Computed values

* PoTeCl2 (C2/m): rVV10 volume 30.4 Å³ per atom